When the bismuth aluminum telluride Bi3AlTe6 (R3m) is calculated with TASK, the theoretical smallest direct gap is 1.404 eV.

When InAl4P3As2 (R3m) is calculated with HSE06, the theoretical smallest direct gap is 2.626 eV.

We ran rVV10 on PbBrI (P2_1/m) (+2% biaxial strain in the (100) plane, other dimensions held) and found that its theoretical smallest direct gap is 2.196 eV.

We ran rSCAN on GeSiN2O (Cm) and found that its theoretical smallest direct gap is 4.481 eV.